Simulation summary

## Zr2N2O (I4/mmm), +1.6% biaxial strain in the (001) plane, other dimensions held
r2SCAN results
E_strain: 8.545 meV per atom
mean in-plane normal stress in the tension-positive convention: 4.923 GPa

## RbMgBi (P4/nmm), -2.25% biaxial strain in the (110) plane, other dimensions held
mBEEF results
E_strain: 6.157 meV per atom
mean in-plane normal stress in the tension-positive convention: -1.229 GPa

## ordered MgBr0.5I1.5 (Pm), -3% uniaxial strain along [010]
rVV10 results
E_strain: 4.385 meV per atom
σ_uniaxial (tensile > 0): -1.445 GPa

## Ga6AlAsSb6 (Imm2), +1% uniaxial strain along [100]
r2SCAN results
E_strain: 0.801 meV per atom
σ_uniaxial (tensile > 0): 0.912 GPa

## ordered In0.2Al0.8P (R3m), +0.5% biaxial strain in the (0001) plane
PBEsol results
E_strain: 0.561 meV per atom
mean in-plane normal stress in the tension-positive convention: 0.861 GPa

## MgHg3ZnTe5 (R3m), +2.4% uniaxial strain along [11-20], other dimensions held
MACE-MPA-0 (machine-learned potential) results
E_strain: 3.566 meV per atom
σ_uniaxial (tensile > 0): 1.343 GPa

## Sn2PbGeSe2Te2 (Pm), +0.8% biaxial strain in the (001) plane
r2SCAN+rVV10 results
E_strain: 0.869 meV per atom
mean in-plane normal stress in the tension-positive convention: 0.582 GPa

## InSiTe3 (P-31m), -2.4% uniaxial strain along [1-100]
LDA results
E_strain: 4.079 meV per atom
σ_uniaxial (tensile > 0): -1.876 GPa